Computed values

## amorphous form of InGaZnO4, In atom (neighbours O at 2.11, 2.14, 2.15, 2.15, 2.18 and 2.34 Å; nearest metal Ga at 3.07 Å; 4.5 Å from the defect) at interstitial H (charge 0; as H on metal; nearest metals Zn at 1.7 Å, In at 2.1 Å, In at 2.7 Å, In at 3.1 Å and Ga at 3.3 Å)
DFT-r2SCAN results
remark: a learned potential made the glass; the structure isn't a minimum in HSE06; this method's Ga and In couplings were 30 to 70% too small in two measured radicals; the isotropic part lacks core polarization; this form is never the stable one in HSE06
isotropic ¹¹⁵In hyperfine coupling: -48.8 MHz
principal ¹¹⁵In hyperfine value (smallest in size): -38.8 MHz
principal ¹¹⁵In hyperfine value (middle in size): -53.7 MHz
principal ¹¹⁵In hyperfine value (largest in size): -53.9 MHz

## amorphous In-Ga-Zn oxide (In:Ga:Zn = 1:2:1), In atom (neighbours O at 2.08, 2.14, 2.19, 2.21 and 2.35 Å; nearest metal Ga at 2.98 Å; 2.35 Å from the defect) at an O vacancy (charge +1; the missing O was bonded to 1 In, 2 Ga and 1 Zn; nearest metals Ga at 1.9 Å, Zn at 2.0 Å, In at 2.3 Å, Ga at 2.5 Å and Ga at 3.1 Å)
HSE06 on r²SCAN geometries results
remark: not checked against measurements; a learned potential made the glass; this method's Ga and In couplings were 30 to 70% too small in two measured radicals; the isotropic part lacks core polarization; this form is never the stable one in HSE06
isotropic ¹¹⁵In hyperfine coupling: 465 MHz
principal ¹¹⁵In hyperfine value (smallest in size): 448 MHz
principal ¹¹⁵In hyperfine value (middle in size): 449 MHz
principal ¹¹⁵In hyperfine value (largest in size): 500 MHz

## amorphous In-Ga oxide (In:Ga = 3:1), In atom (neighbours O at 2.04, 2.10, 2.16, 2.22 and 2.34 Å; nearest metal Ga at 3.16 Å; 2.38 Å from the defect) at an O vacancy (charge +1; the missing O was bonded to 3 In and 1 Ga; nearest metals Ga at 1.8 Å, In at 2.3 Å, In at 2.4 Å, In at 3.2 Å and In at 3.7 Å)
LAK on r²SCAN geometries results
remark: not checked against measurements; a learned potential made the glass; it may ionize in a larger cell; the isotropic part lacks core polarization; this form is never the stable one in HSE06
isotropic ¹¹⁵In hyperfine coupling: 219 MHz
principal ¹¹⁵In hyperfine value (smallest in size): 209 MHz
principal ¹¹⁵In hyperfine value (middle in size): 212 MHz
principal ¹¹⁵In hyperfine value (largest in size): 236 MHz